MS0 gives the (101̄1) surface plane of SrTiO₃ (R3̄, No. 148) (t_film = 17.8 Å) an electron affinity χ of 0.77 eV. Experimentally, SrTiO3 (Pm-3m) has an electron affinity of 3.9 eV.
r²SCAN predicts that the (001) surface plane of BaNCOI (Pnma, No. 62) (t_film = 17.7 Å) has an electron affinity χ of 1.20 eV.
PBEsol gives the (110) surface plane of RhNbO₄ (I4₁md, No. 109) (t_film = 11.9 Å) an electron affinity χ of 5.96 eV.
r2SCAN+D3(BJ)-ATM gives the (11-20) surface of K4BeP2 (R-3m) (13.8 Å film) an electron affinity χ of 1.87 eV.
HISS gives the (112̄0) surface plane of Na₂TiTeO₆ (R3̄, No. 148) (t_film = 10.8 Å) an electron affinity χ of 3.90 eV.
HSE06 predicts that a thin film exposing the (010) face of ordered Mg₀.₅Cd₀.₅S (roughly 13 angstroms thick) has an electron affinity χ of 3.60 eV.
BEEF-vdW predicts that the (100) surface plane of MgCu₂GeSe₄ (I4̄2m, No. 121) (t_film = 5.7 Å) has an electron affinity χ of 3.80 eV.
HSE06@PBE predicts that a sheet of CdCl2 (R-3m) (3 layers) has an electron affinity χ of 3.90 eV.